r²SCAN run on CoGeIrSi(100) surface in P2_1, monoclinic, 13.9 Å film finished: mean density of states in a window of roughly ±0.2 eV centred on E_F = 0.636 states/eV per atom
revPBE run on delafossite copper indium oxide, neutral Cu interstitial, under -2% of biaxial strain in the (0001) plane, 28-atom cell, from the pure elements (remark: doubtful: it includes the strain energy of another functional's geometry) finished: ΔE_f = 2.44 eV
GGA-PBE run on WN in P63mc, (10-10) surface, 7.5 Å film (remark: doubtful: it includes the strain energy of another functional's geometry) finished: surface formation energy = 1.33 J/m2
DFT-LDA run on IrPt2Ni5Si8 in Pm, neutral Pt-on-Ni antisite (site 4 of 5), 32-atom cell finished: mean density of states in a window of roughly ±0.4 eV centred on E_F = 0.252 states/eV per atom
DFT-LDA run on GaIn2P3 in Cmc2_1, orthorhombic finished: mean atomic volume = 23.0 Å^3/atom
r2SCAN+rVV10 run on MoSeTe in P63mc finished: mean atomic volume = 23.0 Å^3/atom
revPBE run on tungsten digermanide(001) surface in I4/mmm, tetragonal, 4.1 Å film finished: mean density of states in a window of roughly ±0.2 eV centred on E_F = 1.218 states/eV per atom
PBE+D3(BJ) run on LaScTe3 in P3m1, sheet, 1 layer (remark: doubtful) finished: ionization potential = 4.95 eV
PW91 run on Cs2Se3(100) surface in Cmc2_1, orthorhombic, 4.1 Å film finished: ionization potential = 4.51 eV
r²SCAN run on SnSi3Ge4 in P-43m, neutral Sn-on-Si antisite, 32-atom cell finished: average outward breathing displacement of the defect's nearest neighbours = 0.176 Å, maximum change in position of a host atom = 0.177 Å
r²SCAN run on TiCoSi4 in Amm2 finished: a-axis length = 3.582 Å, length of lattice vector b = 3.473 Å, unit-cell parameter c = 12.41 Å, crystal density = 4.713 g/cm³, ⟨d_NN⟩ = 2.421 Å, shortest interatomic contact = 2.378 Å
r²SCAN run on As5Ga2In3 in Cm, monoclinic finished: theoretical maximum gap around the Fermi energy = 0.251 eV, theoretical ε(lowest unoccupied) − ε(highest occupied) = 0.251 eV
PBE+D3(BJ) run on Se8TaW3 in Pmm2, orthorhombic finished: E_form = -0.62 eV per atom
GGA-PBEsol run on As2CaCoNi(100) surface in I-4m2, tetragonal, 8.0 Å film finished: work function = 4.29 eV
GGA-PBE run on ZnLa2P2Te in P-6m2, (11-20) surface, 9.2 Å film finished: CBM depth below vacuum = 3.32 eV
GGA-PBE run on S8SnTi3, Nb dopant on a Ti site in a sheet, 1 in 9 (remark: doubtful) finished: total spin moment per cell = 0.500 μB, largest atomic spin magnetic moment = 0.098 μB
EAM (force field) run on Ni in Fm-3m finished: incompressibility = 181 GPa; vs measured: bulk modulus = 190 GPa (adiabatic)
DFT-LDA run on Cl4H2Mg3(100) surface in I4/mmm, tetragonal, 14.6 Å film finished: CBM depth below vacuum = 3.82 eV
DFT-LDA run on InN3Sc2 in P-3m1, trigonal, neutral missing Sc atom (site 1 of 2), 36-atom cell (remark: doubtful: the moment doesn't fit the electron count, so bands are partly filled on this k-mesh) finished: theoretical maximum gap around the Fermi energy = 0.764 eV, theoretical ε(lowest unoccupied) − ε(highest occupied) = 0.000 eV
GGA-PBE run on Al6NbTi in C2/m, monoclinic, neutral missing Al atom (next to 8 Al, 1 Nb and 3 Ti), 24-atom cell, from the pure elements (remark: doubtful: it includes the strain energy of another functional's geometry) finished: ΔE_f = 2.64 eV
PBE+D3 run on Al5GaN6 in P31m, trigonal, Zn dopant on an Al site (site 2 of 2), 6.67% Zn finished: total spin moment per cell = 0.928 μB, largest atomic spin magnetic moment = 0.198 μB
HSEsol run on N3Nb2Ta, (10-10) film, about 7 Å thick ({11-20} on the underlying hexagonal axes), with As for the outermost N (remark: doubtful: this k-mesh is coarse for a metal) finished: work function = 4.34 eV
GGA-PBE run on AgBrCl3Li3(100) surface in I4mm, tetragonal, 7.8 Å film finished: ionization potential = 5.95 eV
PBEsol+D3 run on CCa2O6Si in R32, rhombohedral (remark: doubtful) finished: hole conductivity effective mass (directional harmonic mean) = 3.362 m_e